Computed values

- triclinic Nb2MoO8 (P1): r²SCAN shear modulus of elasticity 56 GPa, tensile modulus 147 GPa
- monoclinic Ac2MgTiS6 (P21/c): r2SCAN+rVV10 shear modulus of elasticity 36 GPa, tensile modulus 93 GPa
- A-site-ordered perovskite NdCu3Ru4O12: r²SCAN shear modulus of elasticity 91 GPa, tensile modulus 243 GPa
- tetragonal Re2GaAlSi2 (P4mm): r²SCAN shear modulus of elasticity 177 GPa, tensile modulus 420 GPa
- Hg3Cd7F20 (C2/m): r2SCAN+rVV10 shear modulus of elasticity 31 GPa, tensile modulus 85 GPa
- triclinic KTl3Cr2V2Cl10F2 (P1): r²SCAN shear modulus of elasticity 7 GPa, tensile modulus 18 GPa
- hexagonal Lu2Tc3In (P63/mmc): r²SCAN shear modulus of elasticity 48 GPa, tensile modulus 131 GPa
- tetragonal RhIr3Si2 (P-4m2): r²SCAN shear modulus of elasticity 64 GPa, tensile modulus 178 GPa